Computed values

r2SCAN meta-GGA predicts that an N vacancy with added F near the interface of Al2O3 on GaN(0001) (distance from interface 1 1.5 Å, within GaN, (0001) Ga-face in contact with Al$_2$O$_3$) (remark: one site in one model; a metastable level in HSE06; the same calculation in HSE06 missed its lab check) has an E(+2/+1) − E$_V$, with E$_V$ of GaN of 1.98 eV and an E(+1/0) − E$_V$, with E$_V$ of GaN of 1.25 eV.
ωB97M-V//ωB97X-D3(BJ) gives F-atom loss on electron ionization of gaseous SiF(NH$_3$) (products: Si(NH$_3$)⁺ + F + 2 e⁻) (remark: not checked against measurements) a thermodynamic threshold energy at 0 K of 12.24 eV.
r²SCAN + Boltzmann transport with electron-phonon scattering predicts that trigonal BaSi2 in P-3m1 (remark: this method missed its lab check) has a phonon-limited electrical resistivity along a at 295 K of 27.1 micro-ohm cm, a phonon-limited electrical resistivity along c at 295 K of 47.3 micro-ohm cm, a phonon-limited electrical resistivity at 295 K from the direction-averaged conductivity of 31.6 micro-ohm cm and a carrier mean free path of the electrons at 295 K, as the ρλ product over the electron-phonon resistivity of 8.72 nm.
HSE06 on r²SCAN geometries predicts that the 1/6⟨20-23⟩ partial dislocation in gallium nitride (GaN) in P6$_3$mc, No. 186 (Burgers vector 1/6⟨2-203⟩, line along ⟨11-20⟩, fault plane (0001), core structure: 5/7 ring, with every atom fourfold, dipole array with cores 16 Å apart) (remark: this method missed its lab check) has a HOMO position above bulk E$_v$, both cores considered, bulk bandgap 3.21 eV of 1.89 eV and a lowest unoccupied state above the bulk valence band maximum, over both dislocation cores, for a bulk band gap of 3.21 eV of 2.81 eV.
a collision-limit estimate on PBE0-D3(BJ) predicts that the gas-phase reaction ZnMe(NSi2H6) → ZnMe + NSi2H6 (NSi2H6: disilylamido) (remark: not checked against measurements) has a log₁₀ of the upper-bound high-pressure-limit rate coefficient in s⁻¹ at 200 °C of -23.6, a log₁₀ of the upper-bound high-pressure-limit rate coefficient in s⁻¹ at 300 °C of -16.2 and a log₁₀ of the upper-bound high-pressure-limit rate coefficient in s⁻¹ at 400 °C of -11.0.
ωB97M-V//ωB97X-D3(BJ) gives the gas-phase dissociative electron attachment e⁻ + SiMe2(SH) → SiMe(SH) + CH3⁻ (remark: not checked against measurements) a thermodynamic threshold energy at 0 K of 2.06 eV.
HSE06-D3//r²SCAN+rVV10 predicts that atomic F adsorbed on α-cristobalite SiO2(101) with 4.9 single silanols per nm² (0.61 adsorbates per nm²) (remark: the same calculation in r2SCAN+rVV10 missed its lab check; at best metastable, as a reacted form is lower in r2SCAN+rVV10; a bond of the surface opens) has an adsorption energy, negative when adsorption is favourable of -0.85 eV and an adsorption energy using one-half the total energy of free F$_2$ as the zero of -0.08 eV.
ωB97X-D3(BJ) predicts that the gas-phase reaction Al(CH3CH(CH3)O)(CH3)2 + Si(OH)(OSiH3)3 → Al(OSi(OSiH3)3)(CH3CH(CH3)O)(CH3) + CH4 (second reactant: a molecular model of a lone silanol; surface modeled: silica) has a S(TS) − S(separated reactants) at 298 K and 1 bar on the singlet spin surface of -260.8 J/(mol K) and a zero-point vibrational energy contribution to the enthalpy of activation from separated reactants along the singlet path of 2.1 kJ/mol.
scalar-relativistic LDA predicts that a pair of neutral Mn and Ir atoms in vacuum (lowest electronic state obtained, classical binary collision, repulsive part of the potential only, energy in the centre-of-mass frame) (remark: not checked against measurements) has a momentum-transfer cross section at 100 eV of 3.94 Å², a momentum-transfer cross section at 300 eV of 2.64 Å², a momentum-transfer cross section at 1000 eV of 1.55 Å² and a momentum-transfer cross section at 3000 eV of 0.863 Å².
rev-vdW-DF2//r²SCAN+rVV10 predicts that the reaction Al(PMe3)* + 3 F* → Al vacancy + AlF3(PMe3)(g) at a top Al atom (originally bonded to 4 F and 2 O) on AlOF (amorphous) (restructured surface, 1.39 nm² supercell) (remark: not checked against measurements; a state may be metastable; one site of one small amorphous model) has an etch product desorption energy of 4.00 eV.
ωB97X-D3(BJ) predicts that gaseous GaMePh⁻ (singlet, anion of: methyl(phenyl)gallium) has a Hirshfeld partial charge on gallium of -0.15 e, a Hirshfeld charge on the CH₃ ligand of -0.37 e and a Hirshfeld charge on the phenyl ligand of -0.49 e.
r²SCAN+rVV10 predicts that the band of the bend of OH bonded to Hf and three Mg (the lower in wavenumber of 2 such; one mode per cell) at the reacting site after the step O-H* + HfCl4 → O-HfCl3* + HCl on hydroxylated MgO(111), with 13.1 bridging OH per nm² (in-plane cell area of 0.9 nm²) (remark: not checked against measurements; the product may have lower forms) has an IR intensity per cell with the field normal to the surface of 0.0 km/mol.
PBE0-D3(BJ)//ωB97X-D3(BJ) gives the gas-phase dissociation Sn(O)Me2 → Sn(O)Me + CH3 (remark: not checked against measurements) a bond dissociation energy at 0 K of 2.20 eV.
LAK on r²SCAN geometries gives an O atom (of a hydroxyl; neighbours Zn at 2.01 Å (which has 4 O), In at 2.25 Å (5 O), In at 2.27 Å (6 O); H at 0.989 Å; 0.99 Å from the defect) at interstitial H (charge -1; as a hydroxyl; nearest metals Zn at 2.6 Å, In at 2.7 Å, In at 2.8 Å, In at 3.0 Å and Ga at 3.2 Å) in amorphous In-Ga-Zn oxide (In:Ga:Zn = 2:2:1) (remark: such values missed their lab check; a learned potential made the glass; metals trap two of the electrons, and in HSE06 such forms are almost never as stable as charge +1; includes a lasting rearrangement of the glass) a ¹⁷O NMR quadrupolar coupling parameter C_Q of -4.99 MHz and an electric-field-gradient (EFG) asymmetry η of 0.33.
LAK on r²SCAN geometries gives a Zn atom (bonded to 4 O; 2.34 Å from the defect) at interstitial H (charge +1; as a hydroxyl; nearest metals Zn at 2.3 Å, In at 2.6 Å, In at 2.7 Å, In at 2.9 Å and In at 2.9 Å) in amorphous multicomponent oxide with In, Ga and Zn cations in a mole ratio of 2:1:1 (remark: such values missed their lab check; a learned potential made the glass) a C_Q (e²qQ/h) of ⁶⁷Zn of -17.6 MHz.
ωB97M(2)//PBE0-D3(BJ) gives the gas-phase reaction AlMe3 + H2O → AlMe2(OH) + CH4 (remark: not checked against measurements; the reactants first form a complex; the barrier from the reactants' complex may be much higher) a ΔH^‡ at 298 K for one step, referenced to isolated reactants of -8.0 kJ/mol.